We ran r2SCAN on bismuth at the magnesium position (Bi<sub>Mg</sub>) in MgO (charge +3) and found that its Bi self-force constant (same in all directions) is 39.0 eV/Å².